Simulation summary

[GGA-PBEsol] ZnPtNi2N (P4/mmm): elastic Debye temperature = 355.1 K
[HSE12s] SnGe4Si (Imm2), at 1.5 gigapascals: computed smallest direct gap = 0.665 eV
[PET-MAD-S 1.6 (machine-learned potential)] Al7P2As3Sb2 (R3m): formation energy = -0.50 eV per atom
[GGA-PBEsol] La2Ag4ZnIn3 (Amm2), +6.75% shear, axes [100] and [010]: lowest optical phonon at the zone centre (negative if imaginary) = 12.34 cm⁻¹
[r²SCAN] Ca2ZnCd3Ga2Al2 (C2), +1.5% shear, axes [001] and [010]: mean distance to the nearest neighbour = 2.717 Å, shortest distance from Ca to its first shell of neighbours = 3.220 Å, longest distance from Ca to its first shell of neighbours = 3.761 Å
[MACE-MPA-0 (machine-learned potential)] Pd3Se2 (R32), at 5 gigapascals (remark: without LO-TO splitting): highest zone-center phonon = 165 cm⁻¹
[rVV10] Tl3Ga3SeS2Te3 (P1): lowest optical phonon at the zone centre (negative if imaginary) = 25.81 cm⁻¹
[r²SCAN] K2CdSnS4 (C2), ε_[010] = +0.8%, uniaxial: volume = 28.7 Å³ per atom
[GGA-PBEsol] SrCaRu4P4 (Cmmm): formation energy = -0.95 eV per atom
[TM] TiPtS2Se2 (P3m1), ε_[1-100] = -2%, uniaxial: computed band gap = 0.00 eV
[HSE06+D3(BJ)] As3PS6 (P21): computed band gap = 2.94 eV
[r²SCAN] Sr3CaS4 (Pm-3m) (remark: without LO-TO splitting): highest zone-center phonon = 236 cm⁻¹